DFT results

Formula  System  Theory  Shortest non-bonded adsorbate F to surface Ir distance [angstrom]  Largest B-F bond length change, adsorbed minus free molecule [angstrom]
BF3 adsorbed on bare Ir(111)  coverage 0.98 per nm², intact  r2SCAN+rVV10  3.20  0.004